ZnBe2Te3 (Cc, monoclinic)
functional: DFT-r2SCAN
vibrational Helmholtz energy A_vib at 50 K: 41 meV per atom
vibrational Helmholtz energy A_vib at 100 K: 37 meV per atom
vibrational Helmholtz energy A_vib at 200 K: 19 meV per atom
vibrational Helmholtz energy A_vib at 298 K: -9 meV per atom
vibrational Helmholtz energy A_vib at 600 K: -134 meV per atom
vibrational Helmholtz energy A_vib at 1000 K: -358 meV per atom

RbCu2VS4 (Ama2, orthorhombic)
functional: DFT-r2SCAN
Raman shift Δν̃ of the most intense peak: 401 cm⁻¹
Raman peak area percent (strongest line): 35
differential Raman cross section per unit volume of the strongest line: 1800 ×10⁻⁹ per cm per sr
spectrally integrated Raman efficiency (all bands): 5100 ×10⁻⁹ per cm per sr
directionally averaged high-frequency permittivity: 5.40

ordered Ba0.5Sr0.5As3 (Cm, monoclinic), electrons
functional: HSE06 with spin–orbit coupling
Seebeck coefficient at 600 K and a carrier concentration of 1e+18 cm⁻³: 6 uV/K
Seebeck coefficient at 600 K and a carrier concentration of 1e+19 cm⁻³: -35 uV/K
Seebeck coefficient at 600 K and a carrier concentration of 1e+20 cm⁻³: -137 uV/K
Seebeck coefficient at 600 K and a carrier concentration of 1e+21 cm⁻³: -64 uV/K

SrAg2SiS4 (I222, orthorhombic)
functional: DFT-r2SCAN
remark: signs depend on the cell's orientation
piezoelectric strain constant d14: -7.1 pC/N
piezoelectric strain constant d25: -0.5 pC/N
piezoelectric strain constant d36: -5.6 pC/N

catangasite (Ca3Ga3TaSi2O14), electrons
functional: HSE06 with spin–orbit coupling
Seebeck coefficient at 300 K and a carrier concentration of 1e+18 cm⁻³: -471 uV/K
Seebeck coefficient at 300 K and a carrier concentration of 1e+19 cm⁻³: -278 uV/K
Seebeck coefficient at 300 K and a carrier concentration of 1e+20 cm⁻³: -117 uV/K
Seebeck coefficient at 300 K and a carrier concentration of 1e+21 cm⁻³: -44 uV/K

SrPtTeO6 (P312)
functional: DFT-r2SCAN
average on-site force constant of Sr: 102 N/m
average on-site force constant of Pt: 717 N/m
average on-site force constant of Te: 695 N/m
average on-site force constant of O: 241 N/m

ZnGa2Te2S2 (P1, triclinic), electrons
functional: HSE06 with spin–orbit coupling
Seebeck coefficient at 300 K and a carrier concentration of 1e+18 cm⁻³: -350 uV/K
Seebeck coefficient at 300 K and a carrier concentration of 1e+19 cm⁻³: -186 uV/K
Seebeck coefficient at 300 K and a carrier concentration of 1e+20 cm⁻³: -89 uV/K
Seebeck coefficient at 300 K and a carrier concentration of 1e+21 cm⁻³: -38 uV/K

Ba2ZnAsN (P21/m)
functional: r²SCAN+rVV10
rms vibrational amplitude of As in the a direction at 298 K: 0.100 angstrom
√⟨u_b²⟩ of As at 298 K: 0.087 angstrom
r.m.s. amplitude of thermal vibration of As along the c-axis at T = 298 K: 0.119 angstrom
rms vibrational amplitude of N in the a direction at 298 K: 0.099 angstrom
√⟨u_b²⟩ of N at 298 K: 0.111 angstrom
r.m.s. amplitude of thermal vibration of N along the c-axis at T = 298 K: 0.127 angstrom

zinc-blende CdS (F-43m, cubic)
functional: r²SCAN with spin–orbit coupling
S (undoped, τ ∝ 1/DOS, 900 K): -829 uV/K

CaSnS2 (P2_1/m, monoclinic)
functional: r²SCAN with spin–orbit coupling
remark: The undoped crystal's own electrons and holes change the coefficient by 10 μV/K or more up to 10¹⁸ per cm³ at 900 K, and the second set's often at heavier doping and lower temperature too. Those values hang on the gap, and on giving electrons and holes the same relaxation time. r2SCAN usually makes a gap too narrow. HSE06 gives these bands a gap of 0.81 eV
intrinsic carrier concentration n_i at T = 300 K: 3.7e+13 per cm³
intrinsic carrier concentration n_i at T = 600 K: 3.9e+16 per cm³
intrinsic carrier concentration n_i at T = 900 K: 5.5e+17 per cm³

Y3O3Se (R-3, rhombohedral), calculated at 600 K
functional: DFT-r2SCAN
heat-carrier mean free path (median): 28 nm
median phonon group velocity (heat-carrying modes): 3.0 km/s
κ-weighted median phonon relaxation time: 8.6 ps

Na2CdTeS (P3m1, trigonal)
functional: r²SCAN+rVV10
phonon cutoff frequency: 291 cm⁻¹
highest LO phonon frequency at Γ: 291 cm⁻¹
centroid of the phonon DOS: 140 cm⁻¹
first-moment Debye temperature: 269 K
max. phononic bandgap width: 6 cm⁻¹
ZPVE: 26.1 meV per atom